Calculated properties

crystal	case	functional	remark	long-range migration barrier from the lowest-energy site, charge state +2 [eV]
oxygen vacancy, low-density amorphous InGaZnO4, 5.24 g/cc	mean over samples	r2SCAN	a learned potential made the glass; not checked against measurements	1.60